Calculated properties

Calculations on Pt2Ni2Ga3Al3 (Pm) ((001)-plane biaxial strain: -1.5%) with PBE yield a unit cell dimension a of 5.024 angstrom, a lattice parameter b of 4.102 angstrom, a unit cell dimension c of 7.319 angstrom, a density ρ of 8.780 g/cm³, a mean NN distance of 2.459 angstrom and a min. Ni–1NN distance of 2.423 angstrom.
Calculations on CaPbSn2O6 (Pmm2) with r2SCAN (remark: doubtful: it includes the strain energy of another functional's geometry) yield an E_f of -1.99 eV atom⁻¹.
Calculations on NiAl2 (Immm) ((001)-plane biaxial strain: -1.6%) with PBE yield a maximum distance from Ni to its first-shell neighbors of 2.804 angstrom and an out-of-plane strain ε⊥ for the (001) orientation of 2.090 %.
With MACE-MPA-0+D3(BJ) (machine-learned potential), we obtain for SrSc2HfO6 (Imm2) (+1.5% (001) biaxial strain, out-of-plane dimension fixed) an E_strain of 4.823 meV atom⁻¹ and an average of the two in-plane principal stresses (tension taken as positive) of 3.889 GPa.